{"formula": "isolated Ag adatom at a close-packed step edge of Al(100)", "xc": "transition-state theory on r2SCAN+rVV10", "remark": "this method missed its lab check on barriers", "step-down hop rate per path at 25 °C [s⁻¹]": 1.6, "step-down hop rate per path at 100 °C [s⁻¹]": 480, "step-down hop rate per path at 250 °C [s⁻¹]": 310000, "step-down hop rate per path at 400 °C [s⁻¹]": 1.1e+07}
{"formula": "single Al adatom at an A step (with a square microfacet) of Au(111)", "xc": "transition-state theory on r2SCAN+rVV10", "remark": "this method missed its lab check on barriers; the adatom is metastable, as it's lower once it enters or rearranges the surface; only a scale, as the barrier is under 3 kT", "step-down hop rate per path at 250 °C [s⁻¹]": 1.8e+11, "step-down hop rate per path at 400 °C [s⁻¹]": 3.5e+11}
{"formula": "a single Mn adatom at a close-packed step of Ag(100)", "xc": "transition-state theory on RPBE with r2SCAN+rVV10's prefactor", "remark": "the same calculation in r2SCAN+rVV10 missed its lab check on barriers", "step-down hop rate per path at 25 °C [s⁻¹]": 730, "step-down hop rate per path at 100 °C [s⁻¹]": 65000, "step-down hop rate per path at 250 °C [s⁻¹]": 1.1e+07, "step-down hop rate per path at 400 °C [s⁻¹]": 1.9e+08}